Computed values

crystal; space group; system; method; remark; result
osmium; P6₃/mmc; freestanding 4.1 nm thick membrane with (0001) surface orientation, made, 19 monolayers, 300 K, transport along [11-20]; DFT (r2SCAN); "not checked against measurements; a lower magnetic state may have been missed"; "G_ball/W 64.2 G₀/nm; conductance per unit cross-section in the ballistic limit 1.21 ×10¹⁵ S/m²; ratio of ballistic conductance per cross-sectional area to that of the bulk 1.03; fraction of bulk conductivity at the same constant scattering time 0.978"
amorphous In-Ga-Zn oxide (In:Ga:Zn = 1:3:6); -; "O atom (bonded to 1 In, 1 Ga and 1 Zn; to 1 In, 1 Ga and 2 Zn without the defect; 2.74 Å from the defect) at interstitial H (charge -1; as a hydroxyl; nearest metals Ga at 2.3 Å, Zn at 2.4 Å, Zn at 2.7 Å, Zn at 2.8 Å and In at 3.0 Å)"; HSE06 on r²SCAN geometries; "such values missed their lab check; a learned potential made the glass; metals trap two of the electrons, and in HSE06 such forms are almost never as stable as charge +1; the sign means little, as η is near 1"; ¹⁷O quadrupole coupling C_Q (eQV_zz/h) 3.54 MHz
amorphous Al2O3 with 7.2 OH per nm²; -; reaction OH* + PhCOOH → C7H5O2* + H2O (PhCOOH = benzoic acid), 1.11 nm² cell; ωB97M-V//r²SCAN+rVV10; "r2SCAN+rVV10 missed its lab check on barriers; a lower path may exist; an unconfirmed saddle; includes a surface proton's move; one patch of a glass that a learned potential made; the slab has a lower form"; ΔE‡ (from the adsorbed state) 0.46 eV
(101)-oriented α-cristobalite SiO₂ with a single-silanol surface concentration of 4.9 × 10¹⁴ cm⁻²; -; "C atom (in C16H41HfN4; bonded to 2 H, N and C; one of 8 alike) of reacted Hf(NEt2)4 (turned into C16H41HfN4 (with H from the slab, on O)), coverage 0.61 × 10¹⁴ cm⁻²"; PBEsol ΔSCF on r²SCAN+rVV10 geometries; "its lab check passed, but had no case like this; other products may be lower"; C 1s binding energy (referenced to the vacuum level of the adsorbate-free surface, calibrated to one measured line) 290.38 eV
amorphous-phase InGaZnO₄; -; "Zn atom (neighbours O at 2.02, 2.04, 2.06, 2.18 and 2.19 Å; nearest metal In at 3.01 Å; 2.25 Å from the defect) at interstitial H (charge +1; as a hydroxyl; nearest metals Zn at 2.2 Å, In at 2.6 Å, Ga at 2.7 Å, In at 2.8 Å and Ga at 2.9 Å)"; DFT (r2SCAN); "not checked against measurements; a learned potential made the glass; without the cell's charged background, about 0.2 eV higher per unit of positive charge; with the core hole its sign may differ"; "initial-state Zn 1s core-level shift (CLS) from the mean Zn binding energy in the defect-free film 0.38 eV; change in the atom's initial-state Zn 1s binding energy on introducing the defect 0.25 eV"
rutile-phase TiO₂; -; (101) film strained 50% of the way to the lattice of RhO2, space group P21/c, the ideal rutile cell's axes; r²SCAN+rVV10; "this method missed its lab check; r2SCAN+rVV10 missed a lab check of how strain shifts anatase's soft mode; undoped rutile TiO2 comes out much too soft"; "frequency of the a-polarised soft phonon 114 cm^-1; soft-mode frequency along the b axis 130 cm^-1; soft phonon frequency for polarization along c 114 cm^-1; proportion of the ionic dielectric response along a arising from the soft phonon 0.63; soft-mode share of the b-axis lattice permittivity 0.96; soft-mode fraction of the ionic dielectric constant along c 0.48"
the gas-phase dissociative electron attachment e⁻ + Zr(NMe2)4 → Zr(NMe2)3 + NMe2⁻; -; -; PBE0-D3(BJ)//ωB97X-D3(BJ); not checked against measurements; reaction threshold energy from thermochemistry at 0 K 3.24 eV
the reaction AlI3* → AlI2* + I* on Al/Rh-terminated RhAl(110); -; -; harmonic transition-state theory on optB88-vdW//rev-vdW-DF2; "the same calculation in rev-vdW-DF2 missed its lab check on barriers; a pose with a barely broken bond is lower; it probably has a faster way to split; no saddle, as the path falls straight to the products"; log10 of the reverse rate constant in s⁻¹ at 300 °C, per site at unit coverages 10.6